DFT results

| Compound | System | Theory | Remark | Result |
|---|---|---|---|---|
| α-cristobalite SiO2(101) with 4.9 single silanols per nm² | N atom (in C6H20HfN3O3Sn; bonded to 2 C and Sn; one of 2 alike) of the adsorbed product of the step Hf-O-H* + Sn(NMe2)4 → Hf-O-Sn(NMe2)3* + HNMe2 (earlier: HfCl4 binds at O-H and loses Cl as HCl, then H2O replaces the grafted group's Cl with OH, releasing HCl (three times)), coverage 0.61 per nm² | r2SCAN+rVV10 | the product may have lower forms | interatomic distance between bonded N and C atoms 1.45 Å; interatomic distance between bonded N and Sn atoms 2.00 Å; height h above the top non-H atom of the adsorbate-free slab 4.3 Å |
| Ru(0001), with a full layer of H in fcc hollows | N atom (in C11H24N3Zr, which has no bond to the surface; bonded to 2 C and Zr; one of 2 alike) of reacted ZrCp(NMe2)3 (turned into C11H24N3Zr (with H from the slab, with no bond to the surface)), coverage 0.99 per nm² | r2SCAN+rVV10 | other products may be lower | interatomic distance between bonded N and C atoms 1.45 Å; interatomic distance between bonded N and Zr atoms 2.06 Å; height h above the top non-H atom of the adsorbate-free slab 6.4 Å |
| bare Ir(111) slab | N atom (in C2H6NSi; bonded to 2 C and Si) of reacted SiH3(NMe2) (split into C2H6NSi (on Ir) and 3 × H (on Ir)), 0.98 nm⁻² coverage | r2SCAN+rVV10 | other products may be lower | interatomic distance between bonded N and C atoms 1.45 Å; interatomic distance between bonded N and Si atoms 1.68 Å; height h above the top non-H atom of the adsorbate-free slab 3.4 Å |